DFT results

Task: estimate the DFT-PBEsol result for NiTiGe in #62.
Answer: volume 13.5 A^3/atom

Task: estimate the DFT-PBE result for TaBiSr2O6 in #87.
Answer: unit-cell parameter a 5.933 Å, cell length c 8.635 Å, mass density 7.223 g/cm3 and mean NN distance 2.162 Å

Q: What does DFT (LDA) give for HfGeO4 in #65 (remark: without LO-TO splitting)?
A: The top zone-centre optical mode is 821 1/cm.

Task: estimate the DFT-PBE result for Heusler YCu2In in Fm-3m.
Answer: ΔHf -0.33 eV per atom

Q: What does DFT-PBEsol give for RhCu3 in Cmmm?
A: The mass density is 10.06 g/cm3, the mean NN distance is 2.568 Å, the unit-cell parameter a is 5.214 Å, the cell parameter along the b axis is 7.180 Å, the cell length c is 2.589 Å and the average nearest-neighbor distance at the 12-coordinate Rh site is 2.578 Å.

Q: What does PBE0@PBE give for ordered Mg0.5Zn0.5Al2O4 in #216 (under biaxial strain of +2.25% in the (001) plane)?
A: The calculated band gap is 6.68 eV.

Q: What does r²SCAN+rVV10 give for ordered Sc0.6In0.2Al0.2N in #15?
A: The calculated band gap is 1.46 eV.

Task: estimate the PET-MAD-S 1.6 (machine-learned potential) result for ordered CsGe0.5Sn0.5BrCl2 in #139.
Answer: lowest zone-center optical phonon frequency (negative if imaginary) -107.5 1/cm